Compound	System	Functional	Remark	Harmonic wavenumber [cm-1]
(0001) surface of β-Si3N4 bearing 6.0 NH2 and 6.0 NH per square nanometer	band of the symmetric N-H stretch of NH2 bonded to Hf and Si (one mode per cell) at the reacting site after the step N-H* + Hf(NMe2)4 → N-Hf(NMe2)3* + HNMe2, 1.5 nm² surface cell	rev-vdW-DF2	such values missed their lab check in r2SCAN+rVV10; the product may have lower forms	3338
hydrogen-covered 2×1 silicon (001) surface	band of the wag of BH2 bonded to Ge and Si (one mode per cell) at the reacting site after the step BH3(g) + H* → BH2* + H2(g) (at a surface Ge atom next to Si), 2.4 nm² surface cell	rev-vdW-DF2	the product may have lower forms	778
α-quartz silica	fluorine-vacancy pair (F(O)–V(Si)), charge -3, C1 symmetry, local vibrational mode: the only one found about its light atoms, mainly a stretch of Si-F, in a phonon gap	HSE06 at r2SCAN's lattice	its lab check passed, but had no case like this; further local modes may be missing	979
hydroxylated monoclinic HfO2(-111), with 2.3 terminal OH and 2.3 bridging OH per nm²	band of the bend of OH bonded to two Hf (the highest in wavenumber of 5 such; one mode per cell) at the reacting site after the step O-H* + HfI4 → O-HfI3* + HI, 1.3 nm² cell	rev-vdW-DF2	such values missed their lab check in r2SCAN+rVV10; the product may have lower forms	1096